Simulation summary

| Formula | System | Functional | Remark | Core-level Ti 2p3/2 binding energy (from the vacuum level of the adsorbate-free surface, calibrated to one measured line) [eV] |
|---|---|---|---|---|
| hydroxyl-covered anatase TiO2(001) with a terminal OH density of 4.7 × 10¹⁴ cm⁻² | surface Ti atom (bonded to 5 O, and to O of the adsorbate; 1.6 Å below the adsorbate-free surface's top heavy atom; one of 2 alike) beside intact adsorbed Si(nPr)(OMe)3, coverage 0.78 per nm² | PBEsol ΔSCF on r²SCAN+rVV10 geometries | its lab check passed, but had no case like this; the real surface's full reconstruction is left out; its calibration, in a metal, may not carry over; less sure, as electrons probably drifted into a level that the hole pulls down; less sure for a transition metal in a compound | 462.96 |